At the DFT-r2SCAN level, Zn2GeSiP4 (I-4) shows a Fröhlich binding energy for holes of 8 meV and a Fröhlich polaron binding energy E_p (electron) of 9 meV.
According to DFT-r2SCAN, YAgTe2 (No. 113) has a Fröhlich binding energy for holes of 16 meV and a Fröhlich polaron binding energy E_p (electron) of 16 meV.
According to DFT-r2SCAN, orthorhombic beryllium silicon nitride (No. 33) has a Fröhlich binding energy for holes of 228 meV and a Fröhlich polaron binding energy E_p (electron) of 108 meV.
According to DFT-r2SCAN, ilmenite-type zinc metatitanate has a Fröhlich binding energy for holes of 196 meV and a Fröhlich polaron binding energy E_p (electron) of 307 meV.
According to DFT-r2SCAN, palladium thiophosphate (Pd3P2S8) (No. 164) has a Fröhlich binding energy for holes of 18 meV and a Fröhlich polaron binding energy E_p (electron) of 15 meV.
At the DFT-r2SCAN level, Ag2InAlTe4 (I-4) shows a Fröhlich binding energy for holes of 9 meV and a Fröhlich polaron binding energy E_p (electron) of 5 meV.
According to DFT-r2SCAN, Hf2TiO6 (No. 136) has a Fröhlich binding energy for holes of 265 meV and a Fröhlich polaron binding energy E_p (electron) of 411 meV.
According to DFT-r2SCAN, Mg2PN3 (Cmc21) has a Fröhlich binding energy for holes of 195 meV and a Fröhlich polaron binding energy E_p (electron) of 102 meV.
At the DFT-r2SCAN level, monoclinic barium orthotitanate shows a Fröhlich binding energy for holes of 284 meV and a Fröhlich polaron binding energy E_p (electron) of 169 meV.
At the DFT-r2SCAN level, CdI2-type hafnium disulfide shows a Fröhlich binding energy for holes of 67 meV and a Fröhlich polaron binding energy E_p (electron) of 54 meV.
At the DFT-r2SCAN level, magnesium metasilicate post-perovskite (No. 63) shows a Fröhlich binding energy for holes of 466 meV and a Fröhlich polaron binding energy E_p (electron) of 179 meV.
At the DFT-r2SCAN level, orthorhombic ZnGeN2 (Pna21) shows a Fröhlich binding energy for holes of 110 meV and a Fröhlich polaron binding energy E_p (electron) of 39 meV.
At the DFT-r2SCAN level, ordered Mg0.25Zn0.75O (No. 31) shows a Fröhlich binding energy for holes of 220 meV and a Fröhlich polaron binding energy E_p (electron) of 70 meV.
At the DFT-r2SCAN level, BN (F-43m) shows a Fröhlich binding energy for holes of 104 meV and a Fröhlich polaron binding energy E_p (electron) of 75 meV.
At the DFT-r2SCAN level, Cu2MgSiS4 (Pmn21) shows a Fröhlich binding energy for holes of 39 meV and a Fröhlich polaron binding energy E_p (electron) of 18 meV.
According to DFT-r2SCAN, X1 phase yttrium orthosilicate has a Fröhlich binding energy for holes of 437 meV and a Fröhlich polaron binding energy E_p (electron) of 234 meV.
According to DFT-r2SCAN, YAl7N8 (No. 8) has a Fröhlich binding energy for holes of 311 meV and a Fröhlich polaron binding energy E_p (electron) of 71 meV.
At the DFT-r2SCAN level, AgCd2GaS4 (Pmn21) shows a Fröhlich binding energy for holes of 47 meV and a Fröhlich polaron binding energy E_p (electron) of 18 meV.
At the DFT-r2SCAN level, Ruddlesden-Popper strontium orthotitanate shows a Fröhlich binding energy for holes of 276 meV and a Fröhlich polaron binding energy E_p (electron) of 194 meV.
At the DFT-r2SCAN level, cobalt diarsenide (CoAs2) (No. 14) (remark: By 300 K the gap moves by over half of itself, which is too much for a theory of second order) shows a Fröhlich binding energy for holes of 5 meV and a Fröhlich polaron binding energy E_p (electron) of 7 meV.
At the DFT-r2SCAN level, Ba2ZnSbP (P21/m) shows a Fröhlich binding energy for holes of 17 meV and a Fröhlich polaron binding energy E_p (electron) of 22 meV.
At the DFT-r2SCAN level, niobium dioxide (NbO2) (No. 14) shows a Fröhlich binding energy for holes of 88 meV and a Fröhlich polaron binding energy E_p (electron) of 45 meV.
At the DFT-r2SCAN level, RhPSe (No. 198) shows a Fröhlich binding energy for holes of 4 meV and a Fröhlich polaron binding energy E_p (electron) of 5 meV.
According to DFT-r2SCAN, Zn2InPN4 (No. 31) has a Fröhlich binding energy for holes of 116 meV and a Fröhlich polaron binding energy E_p (electron) of 50 meV.
At the DFT-r2SCAN level, wakefieldite (yttrium orthovanadate) shows a Fröhlich binding energy for holes of 364 meV and a Fröhlich polaron binding energy E_p (electron) of 174 meV.
At the DFT-r2SCAN level, 2-manganese tetraphosphide shows a Fröhlich binding energy for holes of 13 meV and a Fröhlich polaron binding energy E_p (electron) of 13 meV.
According to DFT-r2SCAN, InAlN2 (Pmc21) has a Fröhlich binding energy for holes of 109 meV and a Fröhlich polaron binding energy E_p (electron) of 41 meV.
According to DFT-r2SCAN, 2H-molybdenum disulfide has a Fröhlich binding energy for holes of 0.4 meV and a Fröhlich polaron binding energy E_p (electron) of 0.5 meV.
According to DFT-r2SCAN, chalcopyrite AgAlS2 (I-42d) has a Fröhlich binding energy for holes of 57 meV and a Fröhlich polaron binding energy E_p (electron) of 23 meV.
According to DFT-r2SCAN, calcium nitride fluoride (Ca2NF) (No. 227) has a Fröhlich binding energy for holes of 447 meV and a Fröhlich polaron binding energy E_p (electron) of 120 meV.
According to DFT-r2SCAN, dehydroxylated pyrophyllite (Al2Si4O11) (No. 2) has a Fröhlich binding energy for holes of 649 meV and a Fröhlich polaron binding energy E_p (electron) of 175 meV.
At the DFT-r2SCAN level, ordered Cd0.75Zn0.25Te (No. 215) shows a Fröhlich binding energy for holes of 15 meV and a Fröhlich polaron binding energy E_p (electron) of 6 meV.